1. Cs2TlInF6 [Fm-3m]: PBE0 calculated bandgap energy 5.8 eV
2. GaBP2 [R3m]: SCAN CBM effective mass 0.32 m0